We ran optB88-vdW//rev-vdW-DF2 on NiCl2 on the Si-terminated (111) surface of NiSi2 precovered with 8.7 Cl/nm² (1.15 nm² surface supercell) (remark: the same calculation in rev-vdW-DF2 missed its lab check on clean surfaces; the surface itself rearranges; it may split as it lands) and found that its ΔE_ads relative to the clean surface (positive = weaker adsorption) is 2.36 eV.